SrAg2GaSn (Imm2), neutral Ga interstitial, 25-atom cell / HSE06 / N(E) within ~0.4 eV of E$_{F}$: 0.294 states/eV per atom
monoclinic Sc-Pt-Cu-Cd compound Sc$_{4}$Pt$_{2}$CuCd (C2/m, monoclinic) / r2SCAN / N(E) within ~0.4 eV of E$_{F}$: 0.591 states/eV per atom
Ca6NiAs2 (P-62m), neutral As vacancy, 27-atom cell / PBEsol / N(E) within ~0.4 eV of E$_{F}$: 0.541 states/eV per atom
tetragonal platinum silicide Pt$_{2}$Si (I4/mmm, tetragonal), Sn substituting for Pt, 1 of 16 replaced / r2SCAN / N(E) within ~0.4 eV of E$_{F}$: 0.353 states/eV per atom
fluorite-type PtAl$_{2}$ (Fm$\bar{3}$m, cubic) / HSEsol / N(E) within ~0.4 eV of E$_{F}$: 0.337 states/eV per atom
monoclinic Ru-Pt-Ni-Al compound Ru$_{3}$Pt$_{4}$NiAl$_{4}$ (Cm, monoclinic), Cu substituting for Pt (next to 3 Al and 5 Ru), 1 of 12 replaced / LDA / N(E) within ~0.4 eV of E$_{F}$: 0.720 states/eV per atom
NbO (Pm-3m) / TM / N(E) within ~0.4 eV of E$_{F}$: 0.399 states/eV per atom
tetragonal strontium cadmium germanide SrCd$_{2}$Ge$_{2}$ (I4/mmm, tetragonal) / r2SCAN+SOC / N(E) within ~0.4 eV of E$_{F}$: 0.325 states/eV per atom
monoclinic Ga$_{6}$N$_{3}$P$_{2}$As (Pm, monoclinic) / HSE03 / N(E) within ~0.4 eV of E$_{F}$: 0.019 states/eV per atom
tetragonal Hf-Pd-Sn compound HfPd$_{9}$Sn$_{2}$ (P4/mmm, tetragonal) / HSE12 / N(E) within ~0.4 eV of E$_{F}$: 0.156 states/eV per atom
tetragonal Ba-Sn-Bi compound Ba$_{2}$SnBi$_{2}$ (P4/mbm, tetragonal), neutral H interstitial defect, cell size N$_{atoms}$ = 30 / BEEF-vdW / N(E) within ~0.4 eV of E$_{F}$: 0.467 states/eV per atom
orthorhombic strontium lead fluoride Sr$_{5}$Pb$_{3}$F (Fmmm, orthorhombic), In substituting for Pb (9-fold site), 1 of 12 replaced / r2SCAN+SOC / N(E) within ~0.4 eV of E$_{F}$: 0.500 states/eV per atom
Sn3Ge2Si (Pmm2), Al substituting for Si (site 1 of 2), 1 in 4 / HSE06 / N(E) within ~0.4 eV of E$_{F}$: 0.157 states/eV per atom
orthorhombic Y-Rh-Pt compound Y$_{2}$RhPt$_{5}$ (Pbam, orthorhombic) / PBEsol / N(E) within ~0.4 eV of E$_{F}$: 0.763 states/eV per atom
tetragonal Ti$_{3}$VC$_{2}$N$_{2}$ (P4/mmm, tetragonal) / PBEsol / N(E) within ~0.4 eV of E$_{F}$: 0.423 states/eV per atom
rhombohedral ruthenium iridium sulfide Ru$_{3}$IrS$_{8}$ (R$\bar{3}$, rhombohedral) / revTPSS / N(E) within ~0.4 eV of E$_{F}$: 0.353 states/eV per atom
keithconnite (Pd$_{20}$Te$_{7}$), Sn substituting for Pd (site 1 of 4), 1 of 20 replaced / rev-vdW-DF2 / N(E) within ~0.4 eV of E$_{F}$: 0.495 states/eV per atom
tetragonal Pt$_{3}$Al (P4/mbm, tetragonal), As substituting for Al, 1 of 8 replaced / SG4 / N(E) within ~0.4 eV of E$_{F}$: 0.511 states/eV per atom
khatyrkite (Al$_{2}$Cu), Mg substituting for Cu, 12.5% Mg substitution / HSEsol (remark: doubtful: the k-mesh, or the interpolation on it, may be too coarse) / N(E) within ~0.4 eV of E$_{F}$: 0.285 states/eV per atom
monoclinic vanadium tin niobium sulfide VSn$_{2}$NbS$_{8}$ (P2/m, monoclinic), Se substituting for S (site 2 of 4), 1 of 16 replaced / HSE06+D3(BJ) / N(E) within ~0.4 eV of E$_{F}$: 0.038 states/eV per atom / spin polarization near the Fermi level: 52.60 % / net spin magnetic moment per cell: 4 Bohr magnetons / maximum spin magnetic moment on a single atom: 1.764 Bohr magnetons
Sc5Si2Sb (Fmmm), Ti substituting for Sc (9-fold site), 1 in 20 / HSE06 / N(E) within ~0.4 eV of E$_{F}$: 0.571 states/eV per atom / spin polarization near the Fermi level: 37.40 % / net spin magnetic moment per cell: 9.233 Bohr magnetons / maximum spin magnetic moment on a single atom: 1.263 Bohr magnetons
hexagonal Ti$_{3}$C$_{2}$Si (P6$_{3}$/mmc, hexagonal), Na substituting for Si, 1 of 8 replaced / PBEsol / N(E) within ~0.4 eV of E$_{F}$: 0.364 states/eV per atom
kotulskite (PdTe) (P6$_{3}$/mmc, hexagonal), Bi substituting for Pd, 12.5% Bi substitution / SCAN / N(E) within ~0.4 eV of E$_{F}$: 0.527 states/eV per atom
monoclinic Ag-In compound Ag$_{8}$In$_{3}$ (C2/m, monoclinic) / HSE06 / N(E) within ~0.4 eV of E$_{F}$: 0.238 states/eV per atom